Computed values

HfCl4 adsorption on GaN(0001) covered by NH2 on 0.75 and NH3 on 0.25 of the top Ga atoms, coverage 0.95 per nm², intact by rev-vdW-DF2//r2SCAN+rVV10 (remark: not checked against measurements; the slab has an unscreened polarization field) → adsorption energy E_ads (negative = exothermic) -1.30 eV
a-InGaO (In:Ga = 2:1), O atom (bonded to 3 In; 2.85 Å from the defect) at an O vacancy (charge 0; the missing O was bonded to 1 In and 2 Ga; nearest metals Ga at 2.0 Å, In at 2.1 Å, Ga at 2.3 Å, In at 2.4 Å and In at 3.2 Å) by HSE06 on r2SCAN geometries (remark: such values missed their lab check; a learned potential made the glass) → nuclear quadrupole coupling constant C_Q of ¹⁷O -2.27 MHz
3C-SiC (space group F-43m, cubic), point defect La_Si, neutral, 1 unpaired electron, 1e20 defects/cm³ by PBEsol (partly with r2SCAN force constants) + T-matrix and Boltzmann transport (remark: the same calculation in r2SCAN missed its lab check; leaves out scattering by the defect's spin or reorientation; from a small supercell, whose images affect the defect strongly; sensitive to a small gap between the defect's levels) → average inverse relaxation time for phonon-defect scattering at 2 THz 62 ns⁻¹, average inverse relaxation time for phonon-defect scattering at 3 THz 88 ns⁻¹, average inverse relaxation time for phonon-defect scattering at 4 THz 130 ns⁻¹, average inverse relaxation time for phonon-defect scattering at 6 THz 68 ns⁻¹, average inverse relaxation time for phonon-defect scattering at 8 THz 120 ns⁻¹, average inverse relaxation time for phonon-defect scattering at 12 THz 93 ns⁻¹
gaseous CoEt(CO)3, name: tricarbonyl(ethyl)cobalt by B2GP-PLYP-D3(BJ)//ωB97X-D3(BJ) (remark: not checked against measurements; spin-contaminated) → VDE of the anion after isomerisation 2.26 eV
the gas-phase reaction Sc(NEtMe)3 → ScH(NEtMe)2 + MeN=CHMe by ωB97M-V//PBE0-D3(BJ) (remark: not checked against measurements) → enthalpy change of the reaction at 298 K 176.3 kJ mol⁻¹, ΔG (298 K, 1 bar) 121 kJ mol⁻¹, ΔG (500 K, 1 bar) 81 kJ mol⁻¹, ΔG (700 K, 1 bar) 40 kJ mol⁻¹
SiO2(0001) (α-quartz, 9.7 geminal SiOH/nm²), etch step (*O)Si(OH)3 + H2O(g) → *OH + Si(OH)4(g) (H2O breaking the last Si-O back bond; once the site has reacted with 1 H2O), 1.44 nm² cell by RPBE//r2SCAN+rVV10 (remark: r2SCAN+rVV10 missed its lab check on barriers; a better way to the gas may need less; a higher saddle may lie on the way) → effective barrier (largest energy rise from an earlier to a later state along the pathway, including desorption) 1.60 eV
ion-pair production in the gas phase (e + SiHFClI → SiHClI⁺ + F⁻ + e) by r2SCAN-D4//ωB97X-D3(BJ) (remark: not checked against measurements) → thermochemical reaction threshold ΔE(0 K) 10.70 eV
RuAl (space group Pm-3m), step along [010] on the Al-ended (100) surface, unreconstructed, one layer high, from the vicinal (401) surface with terraces 11.9 Å wide, second lowest-energy edge termination in PBEsol at midway chemical potentials, whose least coordinated atom is Al with 8 neighbours, with 0.5 fewer Al atoms per period than the crystal and its terraces would have, mean over the Al atoms with 9 neighbours within 3.09 Å by PBEsol → outward displacement from the bulk position normal to the vicinal surface -0.17 Å, mean bond strain with respect to the bulk crystal -2.5 %
amorphous In-Ga-Zn-O (In:Ga:Zn = 2:1:2), In atom (bonded to 6 O; 3.56 Å from the defect) at interstitial H (charge -1; as a hydroxyl; nearest metals Ga at 2.3 Å, In at 2.4 Å, In at 2.6 Å, Zn at 2.7 Å and In at 2.9 Å) by LAK on r2SCAN geometries (remark: such values missed their lab check, which had only other elements; a learned potential made the glass; metals trap two of the electrons, and in HSE06 such forms are almost never as stable as charge +1) → ¹¹⁵In nuclear quadrupole coupling constant (C_Q) 136 MHz
uncovered W(110) vs. NH2/NH-terminated amorphous Si3N4 (4.3 and 4.3 per nm² respectively), initial uptake of tetrakis(dimethylamido)hafnium after the inhibitor hexafluoroacetylacetone (enol) (100 Pa; a full layer wherever it stays), precursor at 10 Pa by transition-state theory on r2SCAN+rVV10 (no better than guessing on published processes) (remark: this method missed its lab check on sticking probabilities; first steps on ideal surfaces, not a film's selectivity; one patch of a glass that a learned potential made; the slab has a lower form; this approach missed its lab check on selectivity; uptake on Si3N4 may be too low; uptake on W(110) is rough) → decadic logarithm of the uptake rate ratio r(W(110))/r(Si3N4) at 150 °C 21.9, decadic logarithm of the uptake rate ratio r(W(110))/r(Si3N4) at 250 °C 17.7, decadic logarithm of the uptake rate ratio r(W(110))/r(Si3N4) at 350 °C 14.9
Co (bulk) (space group P63/mmc), etch reaction Co(s) + 2 HCl(g) + PMe3(g) → CoCl2(PMe3)(g) + H2(g) by RPBE//r2SCAN+rVV10 (remark: only r2SCAN+rVV10 has a lab check's verdict; another spin state is close in energy) → overall reaction energy per atom removed -0.23 eV
Y2O3 with an amorphous structure, one H2O molecule by PBE0-D3(BJ) on r2SCAN+rVV10 geometries (remark: not checked against measurements; a learned potential made the glass; for the intact gas, which may also react with the glass) → median lowest-site insertion energy E_ins (5 cells, free-gas reference, negative = bound) -1.04 eV
Si, Au_Si-C_i, charge 0, spin 3/2, about Cs symmetry, nucleus: C with 3 Si at 1.81 to 1.83 Å, part of the defect and with the most spin by HSE06 (remark: a state with opposed spins is lower; the ground state is unsure) → carbon-13 contact hyperfine coupling 19.1 MHz, dipolar part of the ¹³C hyperfine interaction, (A∥ − A_iso)/2 16.3 MHz, spin-up minus spin-down electron count in the atom's Voronoi cell 0.593 electrons, s-projected spin magnetization within the atom's PAW sphere 0.018 electrons, p contribution to the site's PAW-sphere spin magnetisation 0.298 electrons
an isolated pair of neutral Ne and Ca atoms, lowest electronic state found, relative to the separate atoms by scalar-relativistic CCSD(T) (remark: not checked against measurements) → interatomic potential energy U(r) at r = 0.125 Å 10095.8 eV, interatomic potential energy U(r) at r = 0.15 Å 7398.9 eV, interatomic potential energy U(r) at r = 0.2 Å 4295.5 eV, interatomic potential energy U(r) at r = 0.25 Å 2690.2 eV, interatomic potential energy U(r) at r = 0.3 Å 1801.0 eV, interatomic potential energy U(r) at r = 0.35 Å 1277.9 eV
dissociation of adsorbed CH3CO into adsorbed CH3C and O on the Al/Rh-terminated RhAl(110) surface by rev-vdW-DF2 → C–O distance in the transition state, breaking bond 1.81 Å, magnitude of the imaginary frequency at the transition state in the rigid-slab approximation 445 1/cm, net Bader charge of the adsorbate at the transition state -1.30 e, ZPE correction to Ea,fwd -0.07 eV
polar orthorhombic (Pca21) Hf0.5Zr0.5O2 with Y on 6.25% of the cation sites and compensating vacancies on 1.56% of the O sites, (111) film at +1% biaxial strain, one quasi-random Hf15Zr15Y2O63 cell, lowest unconstrained path found for polarization reversal in 32 formula units by r2SCAN+rVV10 → volume per cation at the transition state 34.01 Å³, calculated bandgap (at the transition state) 4.21 eV
NiCl2(10-14), reaction Ni* + 2 Cl* + PF3(g) → Ni vacancy + NiCl2(PF3)(g) at a top Ni atom (originally bonded to 5 Cl), 1.44 nm² cell by rev-vdW-DF2//r2SCAN+rVV10 (remark: not checked against measurements; another spin state is close in energy; its electronic state is in doubt) → overall reaction energy per atom removed 2.12 eV
a-InGaZnO4 model prepared by cooling at 3 K/ps, Zn atom (bonded to 5 O; to 4 O without the defect; 3.83 Å from the defect) at interstitial H (charge +1; as a hydroxyl; nearest metals Zn at 2.4 Å, Zn at 2.4 Å, In at 2.6 Å, Zn at 2.7 Å and In at 2.9 Å) by r²SCAN (remark: such values missed their lab check; a learned potential made the glass) → nuclear quadrupole coupling constant C_Q of ⁶⁷Zn -22.2 MHz, η (EFG) 0.64
stack of α-In2Se3-type In2S3 (fourfold side up), α-In2Se3-type In2S3 (fourfold side down) and α-In2Se3-type In2S3 (fourfold side down) (bottom to top) in AcBbA BcCaB CaAbC stacking, sites lettered from the bottom, anions in capitals by r2SCAN+rVV10 (remark: not checked against measurements; rough, as the gap is nearly or fully closed) → vacuum-aligned VBM (top-side vacuum, at fractional distance 0.25 from Γ to M) -7.410 eV, layer 1 character of the valence-band maximum (bottom layer = 1) 0.00 %, layer 2 character of the valence-band maximum (bottom layer = 1) 0.00 %, layer 3 character of the valence-band maximum (bottom layer = 1) 100 %, CBM at Γ vs. vacuum (top surface) -7.368 eV, proportion of the conduction-band-edge state localised in layer 1 from the bottom 43 %
oxygen vacancy in 5:1:3 amorphous In-Ga-Zn oxide (In:Ga:Zn cation ratio), 168-atom sample no. 3 by HSE06 + transition-state theory with r2SCAN prefactors (remark: a learned potential made the glass; not checked against measurements) → activation energy for defect diffusion (charge +2, 100–400 °C) 1.61 eV, common logarithm of the pre-exponential diffusion constant D₀ in cm² s⁻¹, charge state +2, 100 to 400 °C -0.3
clean W(110) surface, reaction Hf(OtBu)4 → C16H35HfO4* + H* (by C-H scission; Hf(OtBu)4 = tetrakis(tert-butoxo)hafnium) at a full inhibitor layer of butanethiol (bound by BuSH → C4H9* + S* + ½ H2; 2.7 per nm²), 1.48 nm² cell by rev-vdW-DF2//r2SCAN+rVV10 (remark: not checked against measurements; an unconfirmed saddle; the inhibitors move aside, over an unknown barrier) → ΔETS (vs. separated reactants) 0.95 eV, activation energy from the adsorbed state 1.75 eV, transition-state energy difference between the inhibited and uninhibited surfaces (inhibited − uninhibited, each at its best site) 3.18 eV
SiHCl2 adsorbate on the Si termination of TiSi2(111) (C54 structure) with an existing chlorine adlayer of 10.3 atoms nm⁻², 1.36 nm² cell by rev-vdW-DF2 (remark: this method missed its lab check on clean surfaces; the surface itself rearranges; the layer rearranges into a higher form than its reference, and a lower one may exist; an adsorbed state may be short-lived; the layer has a lower arrangement that the search missed; may include a further rebuilding of the surface) → formation energy relative to HCl(g), SiH4(g) and H2(g) -1.78 eV, ΔΔE_ads vs. clean surface (positive = weaker binding) 0.52 eV
HCOOH adsorbed on TiN(111), with a full layer of NH in the places of the next N, coverage 1.08 per nm², intact by vdW-DF2 (remark: not checked against measurements; an idealized termination) → adsorption energy E_ads (negative = exothermic) -0.38 eV
amorphous In-Ga-Zn-O (In:Ga:Zn = 3:1:1), In atom (neighbours O at 2.06, 2.08, 2.12, 2.12 and 2.62 Å; nearest metal Zn at 3.00 Å; 2.59 Å from the defect) at an O vacancy (charge +2; the missing O was bonded to 2 In and 1 Zn; nearest metals In at 2.6 Å, In at 2.6 Å, Zn at 2.9 Å, Ga at 3.1 Å and In at 3.5 Å) by r²SCAN (remark: such values missed their lab check, which had only other elements; a learned potential made the glass; includes a lasting rearrangement of the glass) → ¹¹⁵In nuclear quadrupole coupling constant (C_Q) 427 MHz, η (EFG) 0.27
neutral loss of NCO on electron ionization of gaseous SiF3(NCO) (products: SiF3⁺ + NCO + 2 e⁻) by CCSD(T)//ωB97X-D3(BJ) (remark: not checked against measurements) → thermochemical reaction threshold ΔE(0 K) 14.61 eV
single Au adatom on freestanding graphene with one C vacancy, lattice expanded 6% in both in-plane directions by rev-vdW-DF2 on r2SCAN+rVV10 geometries (remark: the same calculation in r2SCAN+rVV10 missed its lab check) → E_sheet + E_free atom − E_sheet+atom at the most stable site 4.05 eV, transition-state energy for penetration relative to the free atom -3.35 eV, most favorable site energy, adatom on the perfect sheet as reference -3.54 eV, transition-state energy for passing through the sheet, relative to an adatom on the pristine sheet -2.84 eV
single indium atom substituted into the rhodium lattice 1.8 Å beneath the (100) face by RPBE on rescaled rev-vdW-DF2 geometries (remark: the same calculation in rev-vdW-DF2 missed its lab check on pure metals) → substitution energy E_sub with InH3 gas minus 3/2 H2 as the In reservoir and solid Rh as the Rh reservoir -1.89 eV, E_segr from a like site at 3.7 Å depth to this site (negative if exothermic) -0.04 eV
COOH adsorbed on Mo(110) precovered with 2.7 CH2CHCH2 per nm², 1.12 nm² cell by optB88-vdW//rev-vdW-DF2 (remark: the same calculation in rev-vdW-DF2 missed its lab check on clean surfaces) → formation energy relative to H2O(g), CH4(g) and H2(g) 0.50 eV, ΔΔE_ads vs. clean surface (positive = weaker binding) -0.01 eV
GeP3 (space group R-3m, rhombohedral), r2SCAN structure by LAK + Boltzmann transport with a constant mean free path (remark: the same calculation in r2SCAN missed its lab check) → Hall carrier concentration nH at 295 K (from the magnitude of the mean RH) 2.81 ×10²² cm⁻³, Hall mobility at 295 K divided by the mean free path in nm 0.988 cm²/(V s)
bare Ru(0001), H2 adsorbed on a full inhibitor layer of ethanol (bound by EtOH → C2H5O* + ½ H2; 5.7 per nm²), 1.57 nm² cell, gas at 10 Pa by transition-state theory on rev-vdW-DF2//r2SCAN+rVV10 (remark: r2SCAN+rVV10 missed its lab check on layers' densities and losses; includes a rearrangement of the surface; the adsorbed molecule has a nearly broken bond) → log10 θeq of the intact molecule at 250 °C, neglecting reactions -9.2
GaAs (F-43m) with 6.25% of the Ga atoms replaced by B (1.4×10²¹ cm⁻³), periodic array of neutral dopants, at the undoped r2SCAN lattice, no spin-orbit coupling by HSE06 on r2SCAN geometries (remark: not checked against measurements) → root-mean-square matrix element for electron scattering by dopants, multiplied by the cell volume, at wavevector transfer 1.11 Å⁻¹ and 0.41 eV from the band edge 31 eV Å³
reaction Al(CH3)3* + CuI* → Al(CH3)3I* + Cu* on the Al-terminated θ-CuAl2(001) surface by optB88-vdW//rev-vdW-DF2 (remark: this method puts whole depositions too far uphill; the surface itself rearranges) → energy change of the surface reaction, each species adsorbed on its own 0.37 eV